r²SCAN gives Hf2Sn (space group I4/mmm, #139) a resistivity ρ at 300 K of 37.2 μΩ-cm. r2SCAN+SOC predicts that CaLaRu2Sn2 (space group P4mm) (+4.5% biaxial strain in the (001) plane) has a DOS within ~0.2 eV of E_F of 0.551 states/eV per atom, a strain energy E_s of 52.94 meV per atom and a mean in-plane stress (negative in compression) of 7.268 GPa. r²SCAN predicts that CdK2MgSb2 (space group P-4m2, #115) (remark: without LO-TO splitting) has a highest-frequency Γ mode without LO–TO splitting of 237 cm^-1. LDA gives full-Heusler Fe2MnSi (-0.75% uniaxial strain along [001]) a computed band gap of 0.00 eV. TPSS gives AgSc4Zn (space group P4/mmm, #123) a DOS within ~0.2 eV of E_F of 1.563 states/eV per atom. optB88-vdW gives MoS4Sn (space group Pm, #6) a lowest optical phonon frequency at Γ (imaginary shown as negative) of 49.89 cm^-1. HSE06+BSE gives B2BaO7Sb2 (space group R32, #155) a lowest direct exciton binding energy of 0.675 eV, an E_opt (first bright exciton) of 3.314 eV and a refractive index at 589 nm including excitonic effects of 2.222. GGA-PBEsol gives AlBBaO6Sn (space group R3, #146) a maximum zone-centre vibrational frequency of the computational cell of 1093 cm^-1.